Cu₇BiK₄₀O₁₆Se₈ in No. 44 was studied in HSEsol, where its mean atomic volume equals 27 A^3/atom.